First-principles data

At the MACE-MPA-0 (machine-learned potential) level, Zn₂Cd₂S₃Te (space group P3m1, trigonal) shows a lowest optical phonon at the zone centre (negative if imaginary) of 24.71 cm⁻¹.

According to HSE06, ZrGeSb (space group P4/nmm, tetragonal) (+2% [001] uniaxial strain, lateral dimensions fixed) has a lowest optical phonon at the zone centre (negative if imaginary) of 97.02 cm⁻¹.

At the HSE06 level, Al₄Ni₂TaTi (space group Pmm2, orthorhombic) shows a lowest optical phonon at the zone centre (negative if imaginary) of 63.30 cm⁻¹.

According to PET-OMat-S (machine-learned potential), L12 Ni₃Ge has a lowest optical phonon at the zone centre (negative if imaginary) of 165.3 cm⁻¹.

According to MACE-MPA-0 (machine-learned potential), Ag₃PdLa₄ (space group P4/mmm, tetragonal) has a lowest optical phonon at the zone centre (negative if imaginary) of 27.76 cm⁻¹.

According to PET-MAD-S 1.6 (machine-learned potential), SnPt₂AlSr (space group I4̄m2, tetragonal) has a lowest optical phonon at the zone centre (negative if imaginary) of 84.91 cm⁻¹.

At the PBEsol level, Zn₃Mg₃SeTe₅ (space group P3m1, trigonal) shows a lowest optical phonon at the zone centre (negative if imaginary) of 20.72 cm⁻¹, a mean lattice thermal conductivity at 300 K of 3.701 W/(m K), a lattice thermal conductivity across the c axis at 300 K of 4.242 W/(m K) and a mean lattice thermal conductivity at 300 K with a single isotope of each element of 3.789 W/(m K).

According to r2SCAN, AgScS2 (space group P-4m2) has a lowest optical phonon at the zone centre (negative if imaginary) of 47.78 cm⁻¹.

According to PET-OMat-S (machine-learned potential), In₄N₃Sb (space group R3m, rhombohedral) has a lowest optical phonon at the zone centre (negative if imaginary) of 22.24 cm⁻¹.

At the r2SCAN level, AlCo₃Ti₂ (space group Cmmm, orthorhombic) shows a lowest optical phonon at the zone centre (negative if imaginary) of 162.8 cm⁻¹.

According to PBEsol, NbLaBa₂O₆ (space group C2/m, monoclinic) (+2% [010] uniaxial strain, lateral dimensions fixed) has a lowest optical phonon at the zone centre (negative if imaginary) of 50.79 cm⁻¹, a mean electronic relative permittivity of 4.921 and a long-wavelength refractive index (mean over directions) of 2.218.

According to PET-OMat-S (machine-learned potential), Cd₂Ge₂AsP₃ (space group C2, monoclinic) (uniaxial [100] strain of -2%) has a lowest optical phonon at the zone centre (negative if imaginary) of 56.46 cm⁻¹.